Computed values

Ag in Im-3m by DFT (PBEsol) → theoretical density 10.70 g/cc, ⟨d$_{NN}$⟩ 2.791 angstrom, lattice parameter a 3.223 angstrom, minimum Ag–neighbor distance d$_{min}$ 2.791 angstrom; vs measured: Ag (Fm-3m): density 10.5 g/cm³ (pure)
trigonal FeNiO$_2$ in P3m1, no. 156 by revPBE (remark: doubtful: it includes the strain energy of another functional's geometry) → formation enthalpy -0.54 eV atom⁻¹
YLuF6 in P2/m by optB88-vdW (remark: doubtful) → hole eff. mass (directional harmonic avg.) 2.946 m_e
rhombohedral BaAl$_2$ZrO$_6$ in R32, no. 155 by SevenNet-l3i5 (machine-learned potential) → cell volume per atom 11.1 Å³ per atom